wurtzite GaN with Zn on 12.5% of the cation sites and Ti on 12.5% of the cation sites, stress-free, one quasi-random Ga36Zn6Ti6N48 cell, uniform polarization reversal through the layered hexagonal structure / LDA (remark: not checked against measurements) / switching barrier 321.2 meV per formula unit / energy of the reversed state relative to the start, with the dopants left in place -1.4 meV per formula unit / spontaneous polarization (half the charge switched along c) 133.3 μC/cm²